{"compound": "adsorbed HCl on amorphous SiO2 at an OH coverage of 4.1 groups per nm²", "system": "molecularly adsorbed at 0.69 per nm²", "method": "CCSD(T)-corrected RPA+rSE//r2SCAN+rVV10", "remark": "not checked against measurements; one small patch, and a learned potential made the glass; the surface is metastable, as it has a lower form", "adsorption energy (negative if bound) [eV]": -0.39}